Ti3Ru2Au in P4/mmm, no. 123 was studied in PET-OMat-S (machine-learned potential), where its Hill-averaged shear modulus GH equals 67.41 GPa, its Young's modulus (Voigt–Reuss–Hill average) equals 179.0 GPa, its C11 equals 297.7 GPa, its C12 equals 105.7 GPa, its C13 equals 135.5 GPa and its C33 equals 219.1 GPa.
Within DFT (PBEsol), the (010) surface of Ba2Se3 in Cmc21 (17.6 Å film) is found to have an ionization energy of 4.3 eV.
Zn2SiGeP4 in I-4 was studied in DFT (r2SCAN), where its mean atomic volume equals 19 A^3/atom.
Within DFT (PBEsol), vanadium substituting for Cr in CrRhNi2 in P4/mmm, no. 123 (1 in 8) is found to have a cell parameter a of 3.565 Å, a c of 3.630 Å, a mean dopant-site bond length (CN = 12) of 2.535 Å and a relative change in volume per atom of 0.201 %.
An atomically thin sheet of InGaS2Se in Cmc2_1, no. 36 (1 layer) was studied in r2SCAN+D3(BJ)-ATM, where its ionization energy equals 6.9 eV.
Lu substituting for Ta in M-type GdTaO4 in C2/c (1 in 4) was studied in DFT (PBEsol), where its M_tot per cell equals 26 μ_B and its max. atomic spin moment ms equals 6.836 μ_B.
A sheet of HfNbSn2S8 in Pm (2 layers) was studied in DFT (LDA), where its N(E) within ~0.2 eV of EF equals 0.349 states/eV per atom.
Measurements on undoped SiC (4H, P63mc) find a band gap of 3.3 eV. As substituting for Si (AsSi) (site 2 of 2) in 4H-carborundum in P6_3mc, no. 186 (1 in 16) was studied in hybrid DFT (HSE06), where its calculated max. energy gap near EF equals 2.878 eV and its calculated energy gap between occupied and unoccupied states equals 0.000 eV.
Within mTASK, the (11-20) surface of NaBeP in P-6m2 (20.1 Å film) is found to have an electron affinity χ of 2.2 eV.
Within DFT (PBEsol), the (11-20) facet of Ru2CoAl3 in P-3m1, no. 164 (10.4 Å film) is found to have a magnetization M of 0.1 μB/atom.
Pb substituting for Cu (PbCu) in CuHg2InS4 in Pmn2_1, no. 31 (1 in 4) was studied in r2SCAN+rVV10, where its substitution energy equals 1.1 eV.
The (110) facet of Ta2MoFe in Fm-3m, no. 225 (4.4 Å film) was studied in EAM (force field), where its γ_surf equals 2.2 J/m2.
A neutral Cu vacancy defect (VCu) (site 1 of 3) in dicopper trioxide in Cmmm, no. 65 (30-atom cell, Cu-rich) was studied in DFT (r2SCAN), where its energy of formation equals 4.8 eV.
Within DFT (r2SCAN), Ni substituting for Cu (NiCu) in BaCu2Al3 in Cmcm, no. 63 (1 in 8) is found to have a substitution energy of -0.5 eV.
Within DFT (r2SCAN), a neutral Ti vacancy defect (VTi) (site 2 of 2) in ordered Hf0.2Ti0.8C in C2/m, no. 12 (30-atom cell, from the pure elements) is found to have an energy of formation of 9.4 eV.
Within PET-OMAD-S+D3(BJ) (machine-learned potential), S substituting for N (site 5 of 6) in Sc2GaAl3N6 in P3m1 (1 in 24) is found to have a substitution energy of 2.3 eV.
Within TM, the (11-20) facet of CaAu2AgAl2 in P-3m1, no. 164 (8.9 Å film) is found to have a N(E) within ~0.2 eV of EF of 0.432 states/eV per atom.
Within hybrid DFT (HSE06), the (11-20) facet of RbMgRhCl6 in P312, no. 149 (12.5 Å film) is found to have an ionization energy of 7.8 eV.
Hg substituting for Al (HgAl) in H6AlO4I in C2/c, no. 15 (1 in 4) was studied in hybrid DFT (HSE06), where its cell parameter a equals 9.674 Å, its lattice parameter b equals 14.51 Å, its c equals 5.484 Å, its mean dopant-site bond length (CN = 6) equals 2.260 Å and its relative change in volume per atom equals 6.450 %.
Neutral interstitial H (H_i) in germanium oxide in Pna2_1, no. 33 (24-atom cell, O-rich) was studied in DFT (PBEsol), where its energy of formation equals 1.3 eV.
A neutral F vacancy defect (VF) in CsHF in C2/m, no. 12 (24-atom cell) was studied in PBE0, where its calculated max. energy gap near EF equals 5.840 eV, its calculated energy gap between occupied and unoccupied states equals 1.308 eV, its M_tot per cell equals 1 μ_B and its max. atomic spin moment ms equals 0.025 μ_B.
Within PET-OMat-S (machine-learned potential), Cu3Ru3Ir2 in P-3m1, no. 164 is found to have a formation energy per atom of 0.1 eV/atom.
CdInGaGeN4 in I-4, no. 82 was studied in DFT (PBEsol) (remark: doubtful), where its average high-frequency dielectric constant equals 7.991 and its long-wavelength refractive index n∞ averaged over polarisation directions equals 2.827.
WPd5Cu4 in P4/mmm, no. 123 was studied in EAM (force field) (remark: doubtful: it relaxed to a cell whose proportions differ from the given one's by over 8%), where its bulk elastic modulus equals 153 GPa.
Within DFT (r2SCAN), the (010) facet of KAuSe in Cmcm, no. 63 (16.3 Å film) is found to have an electron affinity χ of 2.3 eV.
Hg substituting for In in MgLaZnIn in F-43m (12.5% Hg) was studied in hybrid DFT (HSE06), where its calculated energy gap between occupied and unoccupied states equals 0.000 eV.
Within hybrid DFT (HSE06), a neutral I-on-Te antisite (ITe) in Cs2TeCl4I2 in I4/mmm, no. 139 (36-atom cell) is found to have an average outward breathing displacement of the defect's nearest neighbours of -0.050 Å and a maximum displacement of a host atom from its unrelaxed position of 0.365 Å.
Hf substituting for Sc (HfSc) in SrScSb in I4/mmm, no. 139 (1 in 10) was studied in r2SCAN+rVV10 (remark: doubtful: it includes the strain energy of another functional's geometry), where its substitution energy equals 0.9 eV.
A neutral Ge vacancy defect (VGe) in Si4C3Ge in Pmc2_1, no. 26 (32-atom cell) was studied in DFT (r2SCAN), where its average outward breathing displacement of the defect's nearest neighbours equals -0.157 Å and its maximum displacement of a host atom from its unrelaxed position equals 0.366 Å.
HfTiZr2S8 in C2, no. 5 was studied in HSE06+D3, where its mean atomic volume equals 22 A^3/atom.
Y2Rh3Au in R-3m, no. 166 was studied in BEEF-vdW, where its N(E) within ~0.4 eV of EF equals 0.799 states/eV per atom.
The (110) facet of Sc2S in P4/nmm, no. 129 (10.2 Å film) was studied in DFT (PBEsol), where its γ_surf equals 0.9 J/m2.